Simulation summary

YRu2Si2 (I4/mmm) was studied in r²SCAN, where its volume equals 16.6 Å³/atom.
tetragonal Hf9CdSn2 (P4/mmm) was studied in PBEsol, where its volume equals 20.8 Å³/atom.
LuTc2AlC (Cmcm) was studied in r²SCAN, where its volume equals 15.2 Å³/atom.
Ta8CoSi3 (P4/nnc) was studied in r²SCAN, where its volume equals 15.9 Å³/atom.